Calculated properties

formula	symmetry	case	method	result
Fe5B2Sn	I4/mcm, #140	-	PET-OMat-S (machine-learned potential)	shear modulus (Hill average) 74.03 GPa; Young's modulus (Hill average) 190.9 GPa; elastic constant C11 258.2 GPa; elastic constant C12 101.6 GPa; elastic constant C13 124.4 GPa; elastic constant C33 167.8 GPa
ScGaAlN3	Imm2, #44	under biaxial strain of -1% in the (001) plane	GGA-PBE	volume 9.8 Å³/atom